Crystal, Symmetry, Functional, Enthalpy of formation [eV/atom]
BeZnIBr3, P1, SevenNet-l3i5+D3(BJ) (machine-learned potential), -1.03
BaCuGaGe2, I-4m2, r²SCAN+SOC, -0.38